Compound & Space group & Theory & Magnetic moment [μB per atom] \\
\hline
LaY2Ag3F12 & P-6 & r2SCAN meta-GGA & 0.0 \\
tetragonal La$_{2}$NF & I4$_{1}$/amd & r2SCAN meta-GGA & 0.0 \\
trigonal MgCd$_{2}$P$_{2}$ & P$\bar{3}$m1 & r²SCAN+rVV10 & 0.0 \\
monoclinic NiHf$_{31}$O$_{64}$ & Cm & r2SCAN meta-GGA & 0.0 \\